Simulation summary

Formula & Case & Theory & Remark & Result \\
\hline
a-InGaZnO (In:Ga:Zn = 5:1:6) & O atom (bonded to 1 In and 3 Zn; 2.89 Å from the defect) at an O vacancy holding one H (charge -1; as H on metal; the missing O was bonded to 1 In and 2 Zn; nearest metals Zn at 1.9 Å, Zn at 2.0 Å, In at 2.4 Å, In at 2.7 Å and Zn at 2.8 Å) & LAK on r2SCAN geometries & such values missed their lab check; a learned potential made the glass; metals trap two of the electrons, and in HSE06 such forms are almost never as stable as charge +1 & ¹⁷O quadrupolar coupling constant C_Q -1.92 MHz \\
amorphous In-Ga oxide (In:Ga = 3:1) & O atom (bonded to 3 In and 1 Ga; 3.16 Å from the defect) at interstitial H (charge +1; as a hydroxyl; nearest metals Ga at 2.5 Å, In at 2.5 Å, Ga at 2.7 Å, In at 2.7 Å and Ga at 3.0 Å) & LAK on r2SCAN geometries & such values missed their lab check; a learned potential made the glass; includes a lasting rearrangement of the glass & ¹⁷O quadrupolar coupling constant C_Q -1.73 MHz \\
amorphous InGaO_x (In/Ga = 1/5) & O atom (bonded to 3 Ga; 3.92 Å from the defect) at interstitial H (charge +1; as a hydroxyl; nearest metals Ga at 2.4 Å, Ga at 2.5 Å, Ga at 2.6 Å, Ga at 2.8 Å and Ga at 3.1 Å) & LAK on r2SCAN geometries & such values missed their lab check; a learned potential made the glass; includes a lasting rearrangement of the glass & ¹⁷O quadrupolar coupling constant C_Q 5.36 MHz \\
amorphous InGaO_x (In/Ga = 2/1) & O atom (bonded to 3 In and 1 Ga; to 2 In and 1 Ga without the defect; 2.82 Å from the defect) at an O vacancy holding one H (charge +1; as H on metal; the missing O was bonded to 2 In and 2 Ga; nearest metals In at 1.9 Å, Ga at 2.0 Å, In at 2.1 Å, Ga at 2.9 Å and Ga at 3.6 Å) & DFT (r2SCAN) & such values missed their lab check; a learned potential made the glass; includes a lasting rearrangement of the glass & ¹⁷O quadrupolar coupling constant C_Q -3.29 MHz; electric field gradient asymmetry parameter 0.63 \\
amorphous InGaO_x (In/Ga = 1/2) & O atom (bonded to 1 In and 2 Ga; 3.18 Å from the defect) at interstitial H (charge -1; as H on metal; nearest metals In at 1.8 Å, Ga at 1.9 Å, Ga at 2.6 Å, In at 2.7 Å and Ga at 3.2 Å) & LAK on r2SCAN geometries & such values missed their lab check; a learned potential made the glass; usually not the lowest form at this charge & ¹⁷O quadrupolar coupling constant C_Q 4.42 MHz \\
a-InGaZnO (In:Ga:Zn = 1:4:1) & O atom (bonded to 3 Ga and 1 Zn; 3.91 Å from the defect) at an O vacancy (charge +2; the missing O was bonded to 1 In and 3 Ga; nearest metals Ga at 2.1 Å, Ga at 2.2 Å, Ga at 2.3 Å, In at 2.5 Å and Ga at 3.1 Å) & DFT (r2SCAN) & such values missed their lab check; a learned potential made the glass; includes a lasting rearrangement of the glass & ¹⁷O quadrupolar coupling constant C_Q 2.17 MHz; electric field gradient asymmetry parameter 0.39 \\
a-InGaZnO (In:Ga:Zn = 4:1:1) & O atom (bonded to 3 In and 1 Zn; 3.07 Å from the defect) at interstitial H (charge -1; as H on metal; nearest metals Zn at 1.7 Å, In at 1.9 Å, In at 3.1 Å, Zn at 3.2 Å and In at 3.2 Å) & LAK on r2SCAN geometries & such values missed their lab check; a learned potential made the glass; usually not the lowest form at this charge & ¹⁷O quadrupolar coupling constant C_Q -2.78 MHz \\
amorphous Ga-Zn oxide (Ga:Zn = 5:1) & O atom (bonded to 4 Ga; 3.84 Å from the defect) at interstitial H (charge -1; as a hydroxyl; nearest metals Zn at 2.3 Å, Ga at 2.3 Å, Ga at 2.4 Å, Ga at 2.7 Å and Ga at 3.0 Å) & LAK on r2SCAN geometries & such values missed their lab check; a learned potential made the glass; metals trap two of the electrons; includes a lasting rearrangement of the glass & ¹⁷O quadrupolar coupling constant C_Q 2.02 MHz \\
amorphous In2O3 & O atom (bonded to 4 In; 3.90 Å from the defect) at interstitial H (charge -1; as a hydroxyl; nearest metals In at 2.5 Å, In at 2.6 Å, In at 2.7 Å, In at 2.8 Å and In at 2.9 Å) & DFT (r2SCAN) & such values missed their lab check; a learned potential made the glass; it may ionize in a larger cell; metals trap two of the electrons, and in HSE06 such forms are almost never as stable as charge +1; includes a lasting rearrangement of the glass & ¹⁷O quadrupolar coupling constant C_Q 2.80 MHz; electric field gradient asymmetry parameter 0.33 \\
amorphous InGaZnO4 & O atom (bonded to 1 In, 1 Ga and 1 Zn; 3.35 Å from the defect) at an O vacancy with one H 2.1 Å away (charge -1; as H on metal; the missing O was bonded to 1 Ga and 2 Zn; the metals nearest to the vacant site are Zn at 1.4 Å, Ga at 1.6 Å, Zn at 2.8 Å, Zn at 3.4 Å and Zn at 3.6 Å) & DFT (r2SCAN) & such values missed their lab check; a learned potential made the glass; metals trap two of the electrons, and in HSE06 such forms are almost never as stable as charge +1 & ¹⁷O quadrupolar coupling constant C_Q 4.64 MHz; electric field gradient asymmetry parameter 0.66 \\
amorphous GaZnO_x (Ga/Zn = 1/1) & O atom (bonded to 1 Ga and 3 Zn at 1.85 to 2.16 Å), sample 8, generated by quenching, no defect introduced & DFT (r2SCAN) & such values missed their lab check; a learned potential made the glass & ¹⁷O quadrupolar coupling constant C_Q 2.75 MHz; electric field gradient asymmetry parameter 0.38 \\
a-InGaZnO (In:Ga:Zn = 3:1:1) & O atom (bonded to 1 In and 2 Zn; 2.89 Å from the defect) at interstitial H (charge -1; as H on metal; nearest metals In at 1.8 Å, In at 2.0 Å, Ga at 3.2 Å, Zn at 3.3 Å and Ga at 3.5 Å) & HSE06 on r2SCAN geometries & such values missed their lab check; a learned potential made the glass; usually not the lowest form at this charge & ¹⁷O quadrupolar coupling constant C_Q 5.12 MHz \\
amorphous Ga2O3 & O atom (bonded to 3 Ga; 3.12 Å from the defect) at an O vacancy (charge +2; the missing O was bonded to 3 Ga; nearest metals Ga at 2.1 Å, Ga at 2.2 Å, Ga at 3.0 Å, Ga at 3.1 Å and Ga at 3.3 Å) & DFT (r2SCAN) & such values missed their lab check; a learned potential made the glass; the sign means little, as η is near 1 & ¹⁷O quadrupolar coupling constant C_Q 4.69 MHz; electric field gradient asymmetry parameter 1 \\
amorphous GaZnO_x (Ga/Zn = 2/1) & O atom (bonded to 2 Ga and 1 Zn; 3.97 Å from the defect) at an O vacancy (charge 0; the missing O was bonded to 3 Ga; nearest metals Ga at 1.4 Å, Ga at 1.5 Å, Ga at 2.8 Å, Ga at 3.4 Å and Ga at 3.6 Å) & LAK on r2SCAN geometries & such values missed their lab check; a learned potential made the glass; includes a lasting rearrangement of the glass & ¹⁷O quadrupolar coupling constant C_Q 4.52 MHz \\
a-InGaZnO (In:Ga:Zn = 2:3:1) & O atom (bonded to 2 In and 1 Ga; 3.04 Å from the defect) at an O vacancy (charge 0; the missing O was bonded to 2 In and 2 Ga; nearest metals In at 1.9 Å, Ga at 1.9 Å, Ga at 2.4 Å, In at 2.4 Å and In at 3.6 Å) & LAK on r2SCAN geometries & such values missed their lab check; a learned potential made the glass & ¹⁷O quadrupolar coupling constant C_Q 5.50 MHz \\
amorphous InGaO_x (In/Ga = 1/1) & O atom (bonded to 3 In and 1 Ga; 3.07 Å from the defect) at an O vacancy holding one H (charge -1; as H on metal; the missing O was bonded to 2 In and 2 Ga; nearest metals Ga at 1.9 Å, In at 2.1 Å, In at 2.2 Å, Ga at 2.3 Å and Ga at 3.6 Å) & DFT (r2SCAN) & such values missed their lab check; a learned potential made the glass; metals trap two of the electrons, and in HSE06 such forms are almost never as stable as charge +1; the sign means little, as η is near 1 & ¹⁷O quadrupolar coupling constant C_Q 1.97 MHz; electric field gradient asymmetry parameter 0.99 \\
a-InGaZnO (In:Ga:Zn = 10:1:1) & O atom (bonded to 3 In and 1 Zn; 3.33 Å from the defect) at interstitial H (charge -1; as H on metal; nearest metals In at 1.7 Å, Zn at 2.2 Å, Ga at 3.0 Å, In at 3.1 Å and In at 3.5 Å) & HSE06 on r2SCAN geometries & such values missed their lab check; a learned potential made the glass; usually not the lowest form at this charge; includes a lasting rearrangement of the glass & ¹⁷O quadrupolar coupling constant C_Q 2.63 MHz \\
amorphous In-Ga-Zn oxide (In:Ga:Zn = 3:2:1) & O atom (bonded to 2 In, 1 Ga and 1 Zn at 1.90 to 2.28 Å) (the lower in coupling of 2 such), defect-free, quenched sample 5 & HSE06 on r2SCAN geometries & such values missed their lab check; a learned potential made the glass & ¹⁷O quadrupolar coupling constant C_Q -3.09 MHz \\
amorphous Ga-Zn oxide (Ga:Zn = 1:5) & O atom (bonded to 1 Ga and 3 Zn; 3.38 Å from the defect) at an O vacancy (charge 0; the missing O was bonded to 1 Ga and 3 Zn; nearest metals Ga at 1.5 Å, Zn at 1.6 Å, Zn at 2.7 Å, Zn at 2.8 Å and Zn at 3.1 Å) & LAK on r2SCAN geometries & such values missed their lab check; a learned potential made the glass; the sign means little, as η is near 1 & ¹⁷O quadrupolar coupling constant C_Q 3.95 MHz \\
amorphous In-Ga-Zn oxide (In:Ga:Zn = 1:2:1) & O atom (bonded to 2 Ga and 2 Zn; 2.72 Å from the defect) at an O vacancy holding one H (charge -1; as H on metal; the missing O was bonded to 2 Ga and 1 Zn; nearest metals Ga at 1.4 Å, Ga at 2.1 Å, Zn at 2.6 Å, Ga at 2.9 Å and Ga at 3.1 Å) & LAK on r2SCAN geometries & such values missed their lab check; a learned potential made the glass; it may ionize in a larger cell; metals trap two of the electrons, and in HSE06 such forms are almost never as stable as charge +1 & ¹⁷O quadrupolar coupling constant C_Q 1.85 MHz \\
amorphous In-Ga-Zn oxide (In:Ga:Zn = 2:1:1) & O atom (bonded to 3 In and 1 Ga; 2.55 Å from the defect) at an O vacancy holding one H (charge -1; as H on metal; the missing O was bonded to 1 In, 2 Ga and 1 Zn; nearest metals Ga at 1.6 Å, Ga at 1.6 Å, Zn at 2.1 Å, In at 2.1 Å and In at 3.7 Å) & DFT (r2SCAN) & such values missed their lab check; a learned potential made the glass; it may ionize in a larger cell; metals trap two of the electrons, and in HSE06 such forms are almost never as stable as charge +1 & ¹⁷O quadrupolar coupling constant C_Q -1.85 MHz; electric field gradient asymmetry parameter 0.81 \\
amorphous In-Ga-Zn oxide (In:Ga:Zn = 1:3:6) & O atom (neighbours Zn at 1.95 Å (which has 4 O), Ga at 1.96 Å (3 O), Zn at 1.98 Å (4 O), In at 2.21 Å (5 O); 3.21 Å from the defect) at an O vacancy (charge 0; the missing O was bonded to 1 Ga and 2 Zn; nearest metals Zn at 1.3 Å, Ga at 1.6 Å, Ga at 2.8 Å, Zn at 2.9 Å and Zn at 3.4 Å) & DFT (r2SCAN) & such values missed their lab check; a learned potential made the glass; the sign means little, as η is near 1 & ¹⁷O quadrupolar coupling constant C_Q 1.83 MHz; electric field gradient asymmetry parameter 0.93 \\
a-InGaZnO (In:Ga:Zn = 2:1:2) & O atom (bonded to 3 In and 1 Zn; 3.69 Å from the defect) at interstitial H (charge +1; as a hydroxyl; nearest metals In at 2.6 Å, In at 2.7 Å, Ga at 2.7 Å, In at 2.8 Å and In at 3.0 Å) & LAK on r2SCAN geometries & such values missed their lab check; a learned potential made the glass & ¹⁷O quadrupolar coupling constant C_Q -3.23 MHz \\
a-InGaZnO (In:Ga:Zn = 1:3:2) & O atom (bonded to 1 In and 2 Zn; 2.88 Å from the defect) at interstitial H (charge +1; as a hydroxyl; nearest metals Ga at 2.4 Å, Zn at 2.6 Å, Ga at 2.7 Å, Ga at 2.9 Å and Zn at 3.0 Å) & DFT (r2SCAN) & such values missed their lab check; a learned potential made the glass & ¹⁷O quadrupolar coupling constant C_Q 4.11 MHz; electric field gradient asymmetry parameter 0.58 \\
amorphous InZnO_x (In/Zn = 5/1) & O atom (bonded to 4 In; 3.99 Å from the defect) at an O vacancy holding one H (charge -1; as H on metal; the missing O was bonded to 3 In; nearest metals In at 1.9 Å, In at 2.0 Å, In at 3.4 Å, In at 3.5 Å and Zn at 3.5 Å) & LAK on r2SCAN geometries & such values missed their lab check; a learned potential made the glass; it may ionize in a larger cell; metals trap two of the electrons, and in HSE06 such forms are almost never as stable as charge +1 & ¹⁷O quadrupolar coupling constant C_Q 0.78 MHz \\
a-InGaZnO (In:Ga:Zn = 2:1:3) & O atom (bonded to 2 Ga and 1 Zn; 3.94 Å from the defect) at an O vacancy holding one H (charge -1; as H on metal; the missing O was bonded to 1 Ga and 3 Zn; nearest metals Ga at 1.8 Å, Zn at 1.9 Å, Zn at 2.5 Å, Zn at 2.9 Å and Zn at 3.3 Å) & LAK on r2SCAN geometries & such values missed their lab check; a learned potential made the glass; it may ionize in a larger cell; metals trap two of the electrons, and in HSE06 such forms are almost never as stable as charge +1 & ¹⁷O quadrupolar coupling constant C_Q 4.35 MHz \\